PBE0-D3(BJ)//ωB97X-D3(BJ) run on the gas-phase ion-pair formation e⁻ + Mo(MeCp)(CO) → Mo(CO)⁺ + MeCp⁻ + e⁻ (remark: not checked against measurements; a ground state's spin is unsure) finished: thermochemical threshold energy at 0 K = 8.85 eV
B2GP-PLYP-D3(BJ)//ωB97X-D3(BJ) run on gas-phase dissociative ionization e⁻ + TaF4(NHMe) → TaF3(NHMe)⁺ + F + 2 e⁻ (remark: not checked against measurements) finished: thermochemical threshold energy at 0 K = 12.73 eV
HSE06 on r²SCAN+rVV10 geometries run on polar orthorhombic (Pca21) HfO2 with Ca on 3.12% of the cation sites and compensating vacancies on 1.56% of the O sites, stress-free, one quasi-random Hf31CaO63 cell, uniform polarization reversal with the polar and spacer layers swapping roles (remark: another path to the same state is lower) finished: calculated band gap (at the transition state) = 5.33 eV
r2SCAN meta-GGA run on amorphous InGaZnO4 (cooled at 270 K/ps), O atom (neighbours Ga at 1.87 Å (which has 4 O), Ga at 2.04 Å (5 O), Zn at 2.24 Å (5 O), In at 2.25 Å (6 O), Zn at 2.48 Å (3 O); 3.72 Å from the defect) at an O vacancy (charge 0; the missing O was bonded to 1 In and 2 Zn; nearest metals Zn at 1.4 Å, In at 1.7 Å, Zn at 1.8 Å, In at 3.2 Å and Zn at 3.5 Å) (remark: not checked against measurements; a learned potential made the glass; the structure isn't a minimum in HSE06; with the core hole its sign may differ) finished: initial-state O 1s binding-energy shift (relative to its element's mean in the defect-free film) = 0.41 eV, initial-state O 1s binding-energy shift (relative to the same atom without the defect) = -0.15 eV
ωB97M-V//ωB97X-D3(BJ) run on gas-phase dissociation HfH(iPr)3⁻ → HfH(iPr)2 + iPr⁻ (remark: not checked against measurements; the ion is at best metastable) finished: dissociation energy at 0 K = 3.40 eV
r²SCAN + transition-state theory with a kT/h prefactor run on vacant O site near the boundary between non-crystalline HfO2 and non-crystalline InGaZnO4, 0.5 Å into the amorphous InGaZnO4 from interface 2, total charge +2, reaction: H in the O vacancy + H on a nearby anion → the vacancy + H2 (remark: one path at one site in one model; not checked against measurements) finished: log10 of the zero-point-corrected reverse rate per second (at 125 °C) = 10.4, log10 of the zero-point-corrected reverse rate per second (at 400 °C) = 11.7
PBE0-D3(BJ)//ωB97X-D3(BJ) run on gas-phase dissociative electron attachment e⁻ + ZrCpBr3 → ZrCpBr2⁻ + Br (remark: not checked against measurements; a ground state's spin is unsure) finished: thermochemical threshold energy at 0 K = 2.88 eV
transition-state theory on rev-vdW-DF2//r²SCAN+rVV10 run on bare Ru(0001), reaction Ta(NMe2)5 → C10H29N5Ta* + H* (by C-H scission; Ta(NMe2)5 = pentakis(dimethylamido)tantalum) at a full inhibitor layer of acetylacetone (enol) (bound by Hacac → C5H7O2* + ½ H2; 2.5 per nm²), less one molecule per cell,, 1.57 nm² cell, gas at 10 Pa (remark: not checked against measurements; with estimated vibrations) finished: log10 of the rate constant of the reaction from the adsorbed state in s⁻¹ (250 °C) = 3.7
r²SCAN+rVV10 run on amorphous phase of TiO2, reaction Ti-O + H2O → Ti-OH + H-O of one molecule with one Ti-O bond, single site chosen for a low-energy product: bond length 1.82 Å, Ti under attack with 5 O neighbors, departing O with 2 Ti neighbors and a bond angle of 146° (remark: this method missed its lab check on reaction energies; a learned potential made the glass; other bonds change too; the search is unsure in glasses with a metal; the attacked bond doesn't fully break) finished: reaction energy (from the free gas and the empty glass, negative if favourable) = -0.90 eV
HSE06 on r²SCAN geometries run on amorphous 1:3:2 indium-gallium-zinc oxide, Zn atom (bonded to 4 O; 3.80 Å from the defect) at interstitial H (charge -1; as a hydroxyl; nearest metals Ga at 2.4 Å, Zn at 2.5 Å, In at 3.1 Å, Ga at 3.4 Å and Zn at 3.7 Å) (remark: such values missed their lab check; a learned potential made the glass; it may ionize in a larger cell; metals trap two of the electrons, and in HSE06 such forms are almost never as stable as charge +1) finished: quadrupole coupling C_Q of ⁶⁷Zn = -28.1 MHz
r2SCAN meta-GGA run on Σ11 CSL symmetric tilt boundary in fcc Rh (GB plane (332), rotation axis [1-10]) (remark: this method missed its lab check) finished: grain boundary energy = 1.194 J/m², excess volume per area = 0.24 Å
PBEsol + non-self-consistent spin-orbit coupling on rescaled r²SCAN geometries run on niobium (Nb) (Im-3m), isolated [100] wire in vacuum, 1.32 nm in diameter,, 25 atoms per unit cell, T = 300 K, transport along the wire axis (remark: not checked against measurements; functionals differ widely on its moments; the k-mesh may miscount a channel) finished: ballistic conductance = 30.1 G₀, ballistic conductance per cross-sectional area = 1.73 ×10¹⁵ S/m², ratio to the bulk's ballistic conductance per area = 0.876, ratio to the bulk's conductivity (at the same constant relaxation time) = 0.622